First-principles data

Crystal & Space group & System & Theory & Computed electronic band gap [eV] \\
\hline
rhombohedral CdGaSbSe & R3m & (11-20) face, d_slab = 19.4 Å & HISS+SOC & 1.47 \\
trigonal InSnCrF6 & P3 & two-dimensional structure, 1-layer & DFT-HSE06 & 4.25 \\